DFT results

## trigonal Ga3As2Sb (space group P3m1, No. 156), C-for-As substitution (C_As) (site 2 of 2), dopant: C, 25%
r2SCAN results
unit-cell parameter a: 3.946 Å
length of lattice vector c: 10.09 Å
⟨dNN⟩ (dopant site, 4-fold coordination): 2.218 Å
volume change per atom: -8.455 %